Computed values

gas-phase reaction Ru(PhEt)(dmbd) → Ru(PhEt) + dmbd, PhEt: ethylbenzene, dmbd: 2,3-dimethylbutadiene by ωB97M(2)//PBE0-D3(BJ) (remark: not checked against measurements; far from the other functionals) -> ΔH_diss(298 K) of the bond 407.7 kJ/mol
elementary step NH2* → NH* + H* at the N/Ti-terminated (100) surface of TiN by RPBE//rev-vdW-DF2 -> E_TS − E_IS, with the adsorbed reactant as initial state 1.68 eV
amorphous MoO3 with 4.1 OH per nm² (a model of molybdenum's native oxide), reaction Mo(NMe2)4 → Mo(NMe2)3* + NMe2* (with one of the surface's O pulled off it and onto the Mo; Mo(NMe2)4 = tetrakis(dimethylamido)molybdenum), 1.46 nm² cell, gas at 10 Pa by transition-state theory on rev-vdW-DF2//r²SCAN+rVV10 (remark: this method missed its lab check on sticking probabilities; from a constrained structure, not a true saddle; its electronic state is in doubt; one patch of a glass that a learned potential made; with estimated vibrations) -> log10 of the rate constant from the adsorbed state in s⁻¹ at 250 °C -6.7
the gas-phase reaction GeCl2(NMe2)2 → GeCl(NMe2)2 + Cl by a collision-limit estimate on ωB97M(2)//PBE0-D3(BJ) (remark: not checked against measurements) -> common logarithm of an upper bound on the high-pressure-limit rate constant in s⁻¹ at 200 °C -26.6, common logarithm of an upper bound on the high-pressure-limit rate constant in s⁻¹ at 300 °C -18.9, common logarithm of an upper bound on the high-pressure-limit rate constant in s⁻¹ at 400 °C -13.4
α-Al2O3 in R-3c, In on Al's site, charge -1, spin 1/2, about C3 symmetry, nucleus: O with 4 Al at 1.85 to 1.99 Å, 3.15 Å from the atom with the most spin, mean of 3 alike by DD-PBE0 on HSE06 geometries (remark: this charge is never the stable one) -> a_iso(¹⁷O) -7.63 MHz, ¹⁷O anisotropic HFCC A_aniso (A∥ = A_iso + 2A_aniso) -0.54 MHz, ¹⁷O quadrupole coupling constant 2.33 MHz, local spin population from Voronoi analysis 0.006 electrons
diamond cubic Si, Na_{Si} by r2SCAN meta-GGA (remark: this charge state isn't settled) -> shortest Na–Si bond length, q = +1 2.66 Å, off-center displacement of Na (charge state +1) 0.93 Å, shortest Na–Si bond length, q = -1 2.70 Å, off-center displacement of Na (charge state -1) 1.12 Å
isolated slab of 6 cation layers cleaved from bulk rutile TiO2 (P42/mnm) along the (100) plane, 2 by 2 cell, each surface having taken up 8 H2O for every 54 Å² by PBEsol on r²SCAN+rVV10 geometries (remark: the same calculation in r2SCAN+rVV10 missed its lab check) -> E_surf (mean of both faces, relative to the crystal and free H2O at 0 K) -1.15 J/m2, binding energy per adsorbed H2O relative to the pristine film (negative for favorable binding) -0.829 eV
lattice diffusion of Ru in Ru by RPBE (remark: the same calculation in r2SCAN missed its lab check) -> migration barrier of the Ru vacancy 2.19 eV, migration barrier of the Ru self-interstitial 0.15 eV
bare Ru(0001) vs. methylated amorphous SiO2 standing in for SiOCH, σ(Si-CH3) = 2.8 nm⁻², σ(OH) = 1.4 nm⁻², initial uptake of (1,3-cyclohexadiene)(p-cymene)ruthenium after the inhibitor bis(dimethylamino)dimethylsilane (100 Pa; a full layer wherever it stays), partial pressure of the precursor: 10 Pa by transition-state theory on r²SCAN+rVV10 (no better than guessing on published processes) (remark: this method missed its lab check on sticking probabilities; first steps on ideal surfaces, not a film's selectivity; one patch of a glass that a learned potential made; the limits are for a further step that takes 1 s or no time; the slab may have a lower form; this approach missed its lab check on selectivity; uptake on Ru(0001) may be too high; uptake on SiOCH is rough) -> lower limit of log_10[R_uptake(Ru(0001))/R_uptake(SiOCH)] at 150 °C -0.3, lower limit of log_10[R_uptake(Ru(0001))/R_uptake(SiOCH)] at 250 °C -0.2, lower limit of log_10[R_uptake(Ru(0001))/R_uptake(SiOCH)] at 350 °C -0.1, orders of magnitude by which uptake on Ru(0001) is faster than on SiOCH at 150 °C, upper limit 1.2, orders of magnitude by which uptake on Ru(0001) is faster than on SiOCH at 250 °C, upper limit 1.1, orders of magnitude by which uptake on Ru(0001) is faster than on SiOCH at 350 °C, upper limit 2.5
NH2* dissociation into NH* and H* on the Si-terminated (112) surface of tetragonal MoSi2 with 9.7 preadsorbed N atoms per nm², A = 1.24 nm² by r²SCAN+rVV10//rev-vdW-DF2 (remark: the same calculation in rev-vdW-DF2 missed its lab check on clean surfaces' barriers; the surface itself rearranges; the layer rearranges into a lower form than its reference; the layer has a lower arrangement that the search missed; the barrier may be too high, as the path starts above the reactants' lowest state; may include a further rebuilding of the surface; the barrier may be too low, as DFT didn't follow the whole path) -> reverse activation energy relative to the separately adsorbed products 2.38 eV
the gas-phase reaction Ta(OMe)5 + H2 → TaH(OMe)4 + MeOH by transition-state theory on ωB97M(2)//PBE0-D3(BJ) (remark: not checked against measurements; the saddle lies below the separated products) -> common logarithm of the pseudo-unimolecular rate constant in s⁻¹ at 200 °C with the co-reactant at 100 Pa -8.7, common logarithm of the pseudo-unimolecular rate constant in s⁻¹ at 300 °C with the co-reactant at 100 Pa -6.6, common logarithm of the pseudo-unimolecular rate constant in s⁻¹ at 400 °C with the co-reactant at 100 Pa -5.2
gas-phase formation of TaHF4 and SiF(CH3)3 from TaF5 and SiH(CH3)3 via ligand exchange by ωB97X-D3(BJ) -> d(Ta–H) of the new bond in the first product 1.75 Å, Mayer's bond order for the new tantalum-hydrogen bond in the first-listed product 0.98, q_Ta (Hirshfeld, product 1) 0.94 e, newly formed Si–F bond distance in product 2 1.62 Å, Mayer bond order of the new Si-F bond in the second product 1.07, net charge on Si in the second product from Hirshfeld population analysis 0.45 e
gaseous SiF4(PMe3), name: tetrafluoro(trimethylphosphine)silicon by r²SCAN-D4//ωB97X-D3(BJ) (remark: not checked against measurements) -> vertical ionization potential 9.56 eV, IE_ad (cation made up of loosely associated fragments) 7.66 eV
layered hexagonal (held flat) ZnO with Mg on 33.3% of the cation sites, clamped to the wurtzite phase's (0001) plane at +2% biaxial strain, one quasi-random Zn32Mg16O48 cell by GGA-PBEsol (remark: not checked against measurements) -> relative energy (wurtzite film = 0) 103.9 meV per formula unit
monoclinic ZrO2 in P2_1/c, monoclinic, Li_{Zr}, most stable geometry for each charge state by HSE06 hybrid DFT (remark: not checked against measurements) -> transition level ε(−1/−3) measured from the VBM 1.73 eV, pressure coefficient of the (-1/-3) transition level relative to the valence band maximum 12 meV/GPa, d[E_C − ε(-1/-3)]/dP -16 meV/GPa
melt-quenched amorphous InGaZnO4 (quench rate 3 K/ps), Zn atom (bonded to 4 O; 3.52 Å from the defect) at interstitial H (charge -1; as H on metal; nearest metals Zn at 1.6 Å, Zn at 1.8 Å, Ga at 3.0 Å, Zn at 3.4 Å and Zn at 3.4 Å) by HSE06 on r²SCAN geometries (remark: such values missed their lab check; a learned potential made the glass; usually not the lowest form at this charge; includes a lasting rearrangement of the glass) -> electric quadrupole interaction constant C_Q(⁶⁷Zn) -24.3 MHz
amorphous In-Zn oxide (In:Zn = 1:3), Zn atom (bonded to 4 O; 3.63 Å from the defect) at interstitial H (charge -1; as a hydroxyl; nearest metals Zn at 2.3 Å, Zn at 2.4 Å, Zn at 2.5 Å, Zn at 2.7 Å and Zn at 2.9 Å) by HSE06 on r²SCAN geometries (remark: such values missed their lab check; a learned potential made the glass; it may ionize in a larger cell; metals trap two of the electrons, and in HSE06 such forms are almost never as stable as charge +1; includes a lasting rearrangement of the glass) -> electric quadrupole interaction constant C_Q(⁶⁷Zn) -18.2 MHz
intermediate in the aqueous cleavage of the Si-O bond of Si(CH3)3-OSi(OH)3 (a cluster model of a silylated oxide or low-k film) by HF2⁻, 3 further explicit waters, etchant at 1 mol/L, associative path; at this point: adduct by B3LYP-D4/C-PCM -> Si-O bond distance (bond to the leaving group) 1.983 Å, new Si–F bond length 1.806 Å, new bond–leaving group bond angle 178 deg
silanol-terminated α-quartz SiO2(0001) slab (geminal SiOH: 9.7 nm⁻²), surface O atom (bonded to Si, and to Hf of the adsorbate; accepting an H bond from O; 0.3 Å above the adsorbate-free surface's top heavy atom) beside reacted Hf(NEtMe)4 (turned into C12H33HfN4 (with H from the slab, on O)), areal coverage of 0.70 per square nanometer by r²SCAN on r²SCAN+rVV10 geometries (remark: other products may be lower) -> ground-state Bader charge of O -1.53 e, q_Bader(O) with the core hole (hole charge included) -0.87 e
gaseous AsO2⁺, cation of: arsenic dioxide by ωB97M-V//ωB97X-D3(BJ) -> ground-state multiplicity 1
N occupying the oxygen site in amorphous 1:1:2 In-Ga-Zn oxide, relative to half a molecule each of N2 and O2, electron chemical potential at the CBM, O site with original nearest neighbours Ga at 1.80, 1.88 Å and Zn at 1.96 Å by DD-PBE0 (remark: a learned potential made the glass; not checked against measurements, and a related check on crystals missed; one site in one model) -> formation energy of the defect in the +1 charge state 6.31 eV, formation energy of the defect in the -1 charge state 3.05 eV
clean AlAs(110), band of the bend of AsH bonded to Al and C (the higher in wavenumber of 2 such; one mode per cell) at the reacting site after the step AsH2C(CH3)3(g) → AsHC(CH3)3* + H* (at two bonded surface atoms (bare Al and bare As)), simulation cell of 1.4 nm² by rev-vdW-DF2 (remark: not checked against measurements; the product may have lower forms) -> out-of-plane IR intensity per cell 4.5 km/mol
gas-phase ion-pair dissociation e⁻ + CuCl(PH3) → Cu(PH3)⁺ + Cl⁻ + e⁻ by r²SCAN-D4//ωB97X-D3(BJ) (remark: not checked against measurements) -> thermodynamic energy threshold E_thr at 0 K 7.58 eV
gas-phase DEA pathway of Rh(PF3)2 with Rh(PF3)⁻ as the ionic fragment and PF3 as the neutral fragment by B2GP-PLYP-D3(BJ)//ωB97X-D3(BJ) (remark: not checked against measurements) -> thermodynamic energy threshold E_thr at 0 K -0.08 eV